Computed values

Within DFT (r2SCAN), trigonal AgIn2Ni2(11-20) surface (P3m1) (4.3 Å thick film) is found to have a surface energy γ of 1.05 J m⁻².
The (110) surface of KAgC2 (P4/mmm) (14.9 Å film) was studied in r2SCAN+rVV10, where its ionization potential equals 5.29 eV.
Within DFT (r2SCAN), orthorhombic Al4Co2Ru3Ta (Amm2) is found to have a min. optical phonon freq. at Γ (imag. as negative) of 95.81 cm^-1.
cubic Al2CTi6 (Fm-3m) was studied in DFT (PBEsol), where its incompressibility equals 135 GPa.
Within DFT (PBEsol), orthorhombic Au4Co3Sc2 (Fmmm) is found to have a density of electronic states g(E) within roughly 0.4 eV on either side of the Fermi level of 0.764 states/eV per atom, a spin polarisation near the Fermi level of -39.43 % and a largest on-site spin moment of 1.494 Bohr magnetons.
Within PBEsol+DMFT, an yttrium-on-strontium substitution in rhombohedral O8SrTi4 (R-3m) (on 1 of 4 sublattice sites) is found to have a maximum PM-phase persistent d-shell moment of 0.760 Bohr magnetons and a largest instantaneous d-shell magnetic moment of 1.410 Bohr magnetons.
tetragonal Ge2Pd7Sn(100) surface (I4/mmm) (6.0 Å thick film) was studied in hybrid DFT (HSE06) (remark: doubtful: it includes the strain energy of another functional's geometry), where its surface energy γ equals 1.20 J m⁻².
Within GW (G0W0@r2SCAN), Ca substituting for Ba in BaSr2O3 (Immm) (20% Ca) is found to have a calculated maximum gap around the Fermi energy of 4.336 eV and a calculated gap between the highest occupied and lowest unoccupied levels of 4.336 eV.
Within PET-MAD-S 1.6 (machine-learned potential), hexagonal SnTiZr(10-10) surface (P-62m) (12.9 Å thick film) is found to have a surface energy γ of 1.93 J m⁻².
Within DFT (r2SCAN), tetragonal MoNb5W4(110) surface (P4/mmm) (4.5 Å thick film) is found to have a mean nearest-neighbor separation of 2.649 Å, a z_max − z_min of the slab's atomic positions of 2.442 Å and a shortest interatomic distance of 2.639 Å.
Within DFT (r2SCAN), orthorhombic Ag2Au2K4S3Se (Imm2) is found to have a calculated E_gap of 0.34 eV.
Within PBEsol+SOC, tetragonal Co4Pt(110) surface (I4/m) (4.0 Å thick film) is found to have a surface energy γ of 2.91 J m⁻².
Within DFT (PBEsol), Sb substituting for Mg in MgB4 (Pnma) (25% Sb) is found to have a calculated gap between the highest occupied and lowest unoccupied levels of 0.000 eV.
Within hybrid DFT (HSE06), trigonal Ge2Sn2Sr(11-20) surface (P-3m1) (9.6 Å thick film) is found to have a density of electronic states g(E) within roughly 0.2 eV on either side of the Fermi level of 0.466 states/eV per atom.
Within DFT (PBEsol), rhombohedral BiLaO6PbSn (R3) is found to have a formation energy per atom of -1.90 eV/atom.
A (010) film of Nb3WMo2 (about 8 Å thick ({100} on the underlying tetragonal axes), with Ta for the outermost Mo) was studied in DFT (PBEsol), where its calculated E_gap equals 0.00 eV.
Pb substituting for Sn in Ca5Sn2Sb (Fmmm) (1 in 8) was studied in DFT (r2SCAN), where its substitution energy equals 0.22 eV.
tetragonal PtRu(110) surface (P4/mmm) (7.6 Å thick film) was studied in DFT (r2SCAN), where its density of electronic states g(E) within roughly 0.2 eV on either side of the Fermi level equals 1.482 states/eV per atom.
rhombohedral CSV2(11-20) surface (R-3m) (7.6 Å thick film) was studied in SevenNet-l3i5 (machine-learned potential), where its surface energy γ equals 1.92 J m⁻².
Within DFT (PBEsol), hexagonal Fe6Si6Y(10-11) surface (P6/mmm) (11.1 Å thick film) is found to have a surface energy γ of 2.25 J m⁻².
Within optB88-vdW, a lead-on-indium substitution in tetragonal Al3InP4 (P-4m2) (on 1 of 4 sublattice sites) (remark: doubtful: it includes the strain energy of another functional's geometry) is found to have a substitution energy of 1.61 eV.
Within DFT (PBEsol), neutral boron in an interstitial position in orthorhombic N2PZr4 (Cmcm) (28-atom host supercell, chemical potentials taken from the elemental phases) is found to have an E_f of 1.23 eV.
An indium-on-silver substitution in cubic AgCoMo6 (Pm-3) (on 1 of 4 sublattice sites) was studied in HSE12s (remark: doubtful), where its total magnetization of the cell equals 11.68 Bohr magnetons.
monoclinic La4Mg3Sn4Zn (C2/m) was studied in DFT (r2SCAN), where its volume equals 28.4 Å3/atom.
Within DFT (r2SCAN), SrMg6Zn4 (P-6m2) is found to have a cell length a of 7.734 Å and a lattice constant c of 4.493 Å.
A neutral missing tin atom in stannite Cu2MgSe4Sn (simulation box of 32 atoms) was studied in DFT (PBEsol) (remark: doubtful: the moment doesn't fit the electron count, so bands are partly filled on this k-mesh), where its total magnetization of the cell equals 0.517 Bohr magnetons and its largest on-site spin moment equals 0.028 Bohr magnetons.
Within DFT (PBEsol), a neutral Si vacancy (site 1 of 2) in La8Si5As (I-4) (28-atom cell, from the pure elements) is found to have an E_f of 1.95 eV.
tetragonal Cl5NiRb2(100) surface (I4mm) (7.0 Å thick film) was studied in hybrid DFT (HSE06), where its ionization potential equals 7.57 eV.
Within evGW@r2SCAN, a barium-on-rubidium substitution (4-fold site) in orthorhombic O2PdRb2 (Cmc21) (on 1 of 12 sublattice sites) (remark: doubtful) is found to have a calculated maximum gap around the Fermi energy of 1.977 eV and a calculated gap between the highest occupied and lowest unoccupied levels of 1.977 eV.
Within DFT (r2SCAN), tetragonal Ba3O2(110) surface (I41md) (8.2 Å thick film) is found to have a calculated E_gap of 0.00 eV.
Within hybrid DFT (HSE06), an aluminum-on-carbon substitution (site 1 of 3) in monoclinic C3Ge2Si3 (Pm) (on 1 of 12 sublattice sites) is found to have a density of electronic states g(E) within roughly 0.4 eV on either side of the Fermi level of 0.080 states/eV per atom.
Within vdW-DF-C09, a thallium-on-indium substitution (next to 4 In and 2 Se) in monoclinic In2Se (C2/m) (on 1 of 16 sublattice sites) is found to have a density of electronic states g(E) within roughly 0.4 eV on either side of the Fermi level of 0.180 states/eV per atom.